{"compound": "silver gold oxide (AgAuO2)", "space_group": "P21/c", "system": "Ag vacancy", "method": "r²SCAN with HSE06 band edges", "acceptor ionization energy (-/0) [eV]": 0.12, "acceptor level (-/0) below E_c [eV]": 1.69}